{"compound": "WSe₂", "space_group": "No. 194", "system": "2H phase, sheared along [11̄00] on (0001), remaining stresses zero", "method": "r2SCAN+rVV10", "gap between the layers (at 0% shear strain) [Å]": 3.254, "gap between the layers (at 1.4% shear strain) [Å]": 3.256, "gap between the layers (at 2.4% shear strain) [Å]": 3.264, "gap between the layers (at 3% shear strain) [Å]": 3.270, "gap between the layers (at 3.5% shear strain) [Å]": 3.272, "gap between the layers (at 4.4% shear strain) [Å]": 3.289}